Calculated properties

YHfAl₆ [P6̄m2] by r²SCAN+SOC → E_form -0.39 eV atom⁻¹
ordered Cd₀.₇₅Zn₀.₂₅Se [R3m] by r²SCAN → E_form -0.76 eV atom⁻¹
Ru₂Co [P6̄2m] by LDA → E_form 0.09 eV atom⁻¹
Sr3CaCl8 [Pm-3m] by PBEsol → E_form -2.52 eV atom⁻¹
Ag₃RhCu₆ [Pm] by LDA (remark: doubtful: it includes the strain energy of another functional's geometry) → E_form 0.16 eV atom⁻¹
Ga₅PAs₂Sb₂ [R3m] by PBEsol → E_form -0.21 eV atom⁻¹
InPCl6 [P312] by vdW-DF-cx → E_form -1.03 eV atom⁻¹
HfAu₆Ga [P4/mmm] by PBEsol → E_form -0.19 eV atom⁻¹
GaAlB₂As₄ [Amm2] by PET-OMAD-S (machine-learned potential) → E_form -0.01 eV atom⁻¹
CaYIrRh₃ [R3m] by PBEsol → E_form -0.58 eV atom⁻¹
In₆N₂P₂SbAs [P1] by r²SCAN+SOC (remark: doubtful: it includes the strain energy of another functional's geometry) → E_form -0.13 eV atom⁻¹
In2Sb2Te3SSe2 [Pm] by PBEsol+D3(BJ) (remark: doubtful: it includes the strain energy of another functional's geometry) → E_form -0.08 eV atom⁻¹